CdSc$_{2}$O$_{4}$ (space group P$\bar{4}$2m, tetragonal) by MACE-MPA-0 (machine-learned potential) → lowest optical-branch frequency at the BZ center (negative for an imaginary mode) 99.87 cm-1
Au2CuSn4 (space group R-3m) by PET-OMAD-S (machine-learned potential) → lowest optical-branch frequency at the BZ center (negative for an imaginary mode) 35.56 cm-1
Sn$_{5}$C$_{4}$O (space group R$\bar{3}$m, rhombohedral) by MACE-MPA-0 (machine-learned potential) → lowest optical-branch frequency at the BZ center (negative for an imaginary mode) -140.0 cm-1
HfMnRhGe (space group F$\bar{4}$3m, cubic) by PBEsol → lowest optical-branch frequency at the BZ center (negative for an imaginary mode) 174.1 cm-1
cooperite (PtS) by PET-OMAD-S (machine-learned potential) → lowest optical-branch frequency at the BZ center (negative for an imaginary mode) 105.4 cm-1
InGaAlSb$_{3}$ (space group I4mm, tetragonal) by PET-MAD-S 1.6 (machine-learned potential) → lowest optical-branch frequency at the BZ center (negative for an imaginary mode) 33.72 cm-1
CsAcTe$_{2}$ (space group P6$_{3}$/mmc, hexagonal) by SevenNet-l3i5 (machine-learned potential) → lowest optical-branch frequency at the BZ center (negative for an imaginary mode) 17.41 cm-1
La$_{5}$As$_{4}$P (space group R$\bar{3}$m, rhombohedral) by SevenNet-l3i5 (machine-learned potential) → lowest optical-branch frequency at the BZ center (negative for an imaginary mode) 47.16 cm-1
ZnIn$_{2}$ (space group Fm$\bar{3}$m, cubic) by HSE06 → lowest optical-branch frequency at the BZ center (negative for an imaginary mode) 97.57 cm-1
Ba$_{3}$As$_{2}$Si$_{2}$ (space group Immm, orthorhombic) by PET-OMat-S (machine-learned potential) → lowest optical-branch frequency at the BZ center (negative for an imaginary mode) -32.43 cm-1
C3Br3N3 (space group C2/c) by rVV10 → lowest optical-branch frequency at the BZ center (negative for an imaginary mode) 13.73 cm-1
Pb$_{4}$Hf$_{3}$RuO$_{12}$ (space group P4/mmm, tetragonal) by SevenNet-0 (machine-learned potential) → lowest optical-branch frequency at the BZ center (negative for an imaginary mode) -122.5 cm-1
CsNaTa2O6 (space group Amm2) by SevenNet-0 (machine-learned potential) → lowest optical-branch frequency at the BZ center (negative for an imaginary mode) 58.66 cm-1
Fr$_{3}$CuAg$_{2}$Bi$_{2}$ (space group C2/m, monoclinic) by PET-MAD-S 1.6 (machine-learned potential) → lowest optical-branch frequency at the BZ center (negative for an imaginary mode) 12.81 cm-1
Ni$_{4}$Sn (space group R$\bar{3}$m, rhombohedral) by PET-OMat-S (machine-learned potential) → lowest optical-branch frequency at the BZ center (negative for an imaginary mode) 79.59 cm-1
Fe$_{2}$PtPdNi$_{2}$ (space group P4/mmm, tetragonal) by PET-OMat-S (machine-learned potential) → lowest optical-branch frequency at the BZ center (negative for an imaginary mode) 73.25 cm-1
Au2CoSn (space group Fm-3m) by r2SCAN (remark: not the ground state; doubtful) → lowest optical-branch frequency at the BZ center (negative for an imaginary mode) 80.57 cm-1
Sc$_{2}$NiGa (space group P4/mmm, tetragonal) by MACE-MPA-0 (machine-learned potential) → lowest optical-branch frequency at the BZ center (negative for an imaginary mode) 92.89 cm-1
NbAlHfN3 (space group P3m1, No. 156) by PET-OMat-S (machine-learned potential) → lowest optical-branch frequency at the BZ center (negative for an imaginary mode) 133.9 cm-1
TaV$_{3}$Ge$_{8}$ (space group Immm, orthorhombic) by PET-OMat-S (machine-learned potential) → lowest optical-branch frequency at the BZ center (negative for an imaginary mode) 105.6 cm-1
Pb$_{3}$Sn$_{2}$O$_{7}$ (space group R$\bar{3}$c, rhombohedral) by PBEsol → lowest optical-branch frequency at the BZ center (negative for an imaginary mode) -36.12 cm-1
Hf$_{3}$PdCoAgAl$_{3}$ (space group P$\bar{6}$, hexagonal) by PET-OMat-S (machine-learned potential) → lowest optical-branch frequency at the BZ center (negative for an imaginary mode) 83.11 cm-1
CaSn2S3 (space group P-3m1) by PBEsol → lowest optical-branch frequency at the BZ center (negative for an imaginary mode) 58.41 cm-1, strong-absorption edge at α = 10 × 10⁴ cm⁻¹ 1.780 eV, optical reflectance for 589 nm light 41.81 %, real refractive index (589 nm) 4.494, k (589 nm) 0.839, real refractive index (193 nm) 1.073
CoNi$_{2}$Al$_{8}$ (space group P$\bar{1}$, triclinic) by PBEsol (remark: doubtful: it relaxed to a cell whose proportions differ from the given one's by over 8%) → lowest optical-branch frequency at the BZ center (negative for an imaginary mode) 84.11 cm-1